DFT results

r2SCAN+rVV10 predicts that perovskite SrTiO<sub>3</sub>:C (1 C_Ti per 8 f.u.) (stress-free, space group P1) (remark: not checked against measurements) has a calculated VBM–CBM gap of 2.51 eV.
HSE06 on r2SCAN+rVV10 geometries gives strontium-doped tetragonal HfO<sub>2</sub> (space group P42/nmc) with Sr on 3.12% of its cation sites and compensating vacancies on 1.56% of its O sites (clamped to the polar phase's (111) plane at +1% biaxial strain, in its own lowest orientation, one quasi-random Hf31SrO63 cell) (remark: not checked against measurements; the tetragonal cell is distorted, and is tetragonal only on average) a calculated VBM–CBM gap (counting any defect levels) of 5.95 eV.
HSE06 on r2SCAN+rVV10 geometries predicts that Ti-doped polar orthorhombic Hf<sub>0.5</sub>Zr<sub>0.5</sub>O<sub>2</sub> (Pca2₁) with Ti on 6.25% of cation sites (clamped to the polar phase's (001) plane at 0% biaxial strain, in its own lowest orientation, one quasi-random Hf15Zr15Ti2O64 cell) (remark: not checked against measurements) has a calculated VBM–CBM gap (counting any defect levels) of 4.67 eV.
DD-PBE0 on r2SCAN+rVV10 geometries gives anatase TiO2 with 3 Ga for Ti and 1 interstitial Ga in 12 formula units (lowest arrangement found, stress-free, space group P1) (remark: not checked against measurements) a calculated VBM–CBM gap of 4.00 eV.
HSE06 on r2SCAN+rVV10 geometries predicts that polar orthorhombic (Pca21) HfO2 with Si on 6.25% of the cation sites, with the dopants filling adjacent cation planes in turn, normal to the polar phase's c axis (stress-free, Hf30Si2O64 cell, lowest unconstrained path found for polarization reversal in 32 formula units) has a calculated VBM–CBM gap (at the transition state) of 6.02 eV.
DFT (PBEsol) gives polar orthorhombic (Pca21) ZrO2 with Mg on 3.12% of the cation sites and compensating vacancies on 1.56% of the O sites ((111) film at +2% biaxial strain, one quasi-random Zr31MgO63 cell) (remark: not checked against measurements) a calculated VBM–CBM gap (counting any defect levels) of 3.59 eV.
HSE06 on r2SCAN+rVV10 geometries predicts that wurtzite-type AlN with magnesium substituted on 8.33% and zirconium on 8.33% of the cation sites (stress-free, one quasi-random Al40Mg4Zr4N48 cell, lowest unconstrained path found for polarization reversal in 48 formula units) has a calculated VBM–CBM gap (at the transition state) of 3.35 eV.
r2SCAN meta-GGA predicts that P21/c-HfO<sub>2</sub> (clamped to the polar phase's (101) plane at +3% biaxial strain, in its own lowest orientation) (remark: not checked against measurements) has a calculated VBM–CBM gap of 4.92 eV.
HSE06 on r2SCAN+rVV10 geometries predicts that bilayer α-In<sub>2</sub>Se<sub>3</sub> with oppositely polarized layers (tetrahedral sides outward) in AbBcA BaCcB registry (at -1% biaxial strain, sites lettered from the bottom, anions in capitals) (remark: not checked against measurements; a layer's own planes slip at some shifts, so it may keep its form only by symmetry) has a calculated VBM–CBM gap of 1.40 eV.
DD-PBE0 on r2SCAN+rVV10 geometries predicts that (N, F) co-doped SrTiO<sub>3</sub> perovskite (1 N and 1 F on O sites per 8 f.u.) (lowest arrangement found, stress-free, space group P1) (remark: not checked against measurements; its symmetry isn't settled) has a calculated VBM–CBM gap of 3.23 eV.
HSE06 on r2SCAN+rVV10 geometries predicts that rock salt GaN with Zr on 6.25% of the cation sites and compensating vacancies on 2.08% of the cation sites (stress-free, one quasi-random Ga44Zr3N48 cell) (remark: this method missed its lab check) has a calculated VBM–CBM gap (counting any defect levels) of 1.96 eV.
r2SCAN meta-GGA gives Ti-doped m-Hf<sub>0.5</sub>Zr<sub>0.5</sub>O<sub>2</sub> (P21/c), 18.8 cat% Ti (stress-free, one quasi-random Hf13Zr13Ti6O64 cell) (remark: not checked against measurements) a calculated VBM–CBM gap (counting any defect levels) of 3.36 eV.
HSE06 on r2SCAN+rVV10 geometries predicts that polar orthorhombic (Pca21) HfO<sub>2</sub> with Co on 9.38% of the cation sites and compensating vacancies on 4.69% of the O sites (stress-free, one quasi-random Hf29Co3O61 cell, lowest unconstrained path found for polarization reversal in 32 formula units) has a calculated VBM–CBM gap (at the transition state) of 3.58 eV.
HSE06 on r2SCAN+rVV10 geometries gives Ti-doped m-HfO<sub>2</sub> (P21/c), 12.5 cat% Ti (clamped to the polar phase's (001) plane at +2% biaxial strain, in its own lowest orientation, one quasi-random Hf28Ti4O64 cell) (remark: not checked against measurements) a calculated VBM–CBM gap (counting any defect levels) of 4.59 eV.
rev-vdW-DF2 with spin-orbit coupling gives a 5-layer stack of WSe2 in AbA CaC BcB AbA BaB stacking (sites lettered from the bottom, anions in capitals) (remark: not checked against measurements) a calculated VBM–CBM gap of 0.85 eV.
HSE06 on r2SCAN+rVV10 geometries predicts that (Ca, W)-codoped t-Hf<sub>0.5</sub>Zr<sub>0.5</sub>O<sub>2</sub> (P42/nmc) with dopants on 6.25% and 6.25% of cation sites, respectively (stress-free, one quasi-random Hf14Zr14Ca2W2O64 cell) (remark: not checked against measurements; the tetragonal cell is distorted, and is tetragonal only on average) has a calculated VBM–CBM gap (counting any defect levels) of 4.30 eV.
r2SCAN meta-GGA predicts that zinc blende GaN with As on 8.33% of the anion sites (stress-free, Ga48N44As4 cell) (remark: the same calculation in HSE06 missed its lab check) has a calculated VBM–CBM gap (counting any defect levels) of 1.22 eV.
HSE06 on r2SCAN+rVV10 geometries gives polar orthorhombic (Pca21) ZrO<sub>2</sub> with Bi on 18.8% of the cation sites and compensating vacancies on 4.69% of the O sites (stress-free, one quasi-random Zr26Bi6O61 cell) (remark: not checked against measurements; a more distorted form of the stress-free polar phase is lower) a calculated VBM–CBM gap (counting any defect levels) of 3.58 eV.
DFT (PBEsol) gives Ge-doped rutile TiO<sub>2</sub> (1 Ge replacing Ti in 8 formula units) ((101) film clamped to the lattice of MoO2, space group P1) (remark: not checked against measurements) a calculated VBM–CBM gap of 2.14 eV.
HSE06 on r2SCAN+rVV10 geometries predicts that wurtzite AlN with B on 8.33% of the cation sites ((0001) film at -3% biaxial strain, one quasi-random Al44B4N48 cell, uniform polarization reversal through the layered hexagonal structure) has a calculated VBM–CBM gap (at the transition state) of 5.08 eV.
HSE06 on r2SCAN+rVV10 geometries predicts that orthorhombic antipolar ZrO<sub>2</sub> (space group No. 61, Pbca) containing antimony on 18.8% of its cation sites and charge-balancing oxygen vacancies on 4.69% of its O sites (stress-free, one quasi-random Zr26Sb6O61 cell) (remark: not checked against measurements; a more distorted form of the stress-free antipolar phase is lower) has a calculated VBM–CBM gap (counting any defect levels) of 2.93 eV.
DD-PBE0 on r2SCAN+rVV10 geometries predicts that SrTiO<sub>3</sub> with the perovskite structure ((001) film clamped to the lattice of CaRuO3, space group I4cm) (remark: not checked against measurements) has a calculated VBM–CBM gap of 3.67 eV.
HSE06 on r2SCAN+rVV10 geometries predicts that wurtzite Al<sub>0.67</sub>Sc<sub>0.33</sub>N doped with 16.7% La on the cation sites ((0001) film at 0% biaxial strain, one quasi-random Al24Sc16La8N48 cell, lowest unconstrained path found for polarization reversal in 48 formula units) has a calculated VBM–CBM gap (at the transition state) of 3.31 eV.
r2SCAN+rVV10 gives monoclinic (P21/c) ZrO2 with Y on 12.5% of the cation sites and Ta on 12.5% of the cation sites (stress-free, one quasi-random Zr24Y4Ta4O64 cell) (remark: not checked against measurements) a calculated VBM–CBM gap (counting any defect levels) of 3.90 eV.
r2SCAN+rVV10 gives monoclinic ZrO<sub>2</sub> (P21/c) with Sc on 6.25% of its metal sites, 1.56% of its O sites vacant as charge compensation and an extra 1.56% vacant without it (stress-free, one quasi-random Zr30Sc2O62 cell) (remark: not checked against measurements) a calculated VBM–CBM gap (counting any defect levels) of 1.64 eV.
DFT (PBEsol) gives orthorhombic antipolar ZrO<sub>2</sub> (space group No. 61, Pbca) containing gadolinium on 6.25% of its cation sites and charge-balancing oxygen vacancies on 1.56% of its O sites (clamped to the polar phase's (111) plane at -2% biaxial strain, in its own lowest orientation, one quasi-random Zr30Gd2O63 cell) (remark: not checked against measurements; 4f levels left out) a calculated VBM–CBM gap (counting any defect levels) of 3.29 eV.
HSE06 on r2SCAN+rVV10 geometries gives gadolinium-doped HfO<sub>2</sub>, monoclinic P21/c polymorph, 6.25% cation-site substitution, 1.56% of O sites vacant as compensation (clamped to the polar phase's (001) plane at -2% biaxial strain, in its own lowest orientation, one quasi-random Hf30Gd2O63 cell) (remark: not checked against measurements; 4f levels left out) a calculated VBM–CBM gap (counting any defect levels) of 5.41 eV.
HSE06 on r2SCAN+rVV10 geometries predicts that wurtzite GaN with Sc on 41.7% of the cation sites ((0001) film at -2% biaxial strain, one quasi-random Ga28Sc20N48 cell) (remark: this method missed its lab check) has a calculated VBM–CBM gap (counting any defect levels) of 4.04 eV.
r2SCAN meta-GGA gives Pca2₁ Hf<sub>0.5</sub>Zr<sub>0.5</sub>O<sub>2</sub> with Sc on 6.25% and Ta on 6.25% of the cation sites (stress-free, one quasi-random Hf14Zr14Sc2Ta2O64 cell) (remark: not checked against measurements) a calculated VBM–CBM gap (counting any defect levels) of 4.21 eV.
HSE06 on r2SCAN+rVV10 geometries gives h-BN-like bulk AlN (layers kept flat) with 41.7 cat.% Sc overall and alternating Sc-containing and Sc-free basal planes (stress-free, Al28Sc20N48 cell) (remark: this method missed its lab check) a calculated VBM–CBM gap (counting any defect levels) of 3.22 eV.
DFT-LDA gives beryllium-substituted bulk GaN in the graphite-like hexagonal phase (sheets held planar, 18.8% of cations substituted, compensated by removing 6.25% of the nitrogen) (stress-free, one quasi-random Ga39Be9N45 cell) (remark: the same calculation in HSE06 missed its lab check) a calculated VBM–CBM gap (counting any defect levels) of 1.12 eV.
DD-PBE0 on r2SCAN+rVV10 geometries predicts that TiO<sub>2</sub>:Zn (rutile, 2 Zn_Ti + 2 V_O in 8 f.u.) (lowest arrangement found, stress-free, space group P1) (remark: not checked against measurements; the rutile cell is probably only metastable) has a calculated VBM–CBM gap of 4.10 eV.